First-principles data

Formula	Symmetry	System	Method	Remark	Result
AlCoNiTa(110) slab	F-43m, no. 216	6.3 Å film	HISS	doubtful	WF 4.65 eV
IrO8Ru3	Immm, no. 71	-	r²SCAN	-	formation energy from the elements -1.14 eV atom⁻¹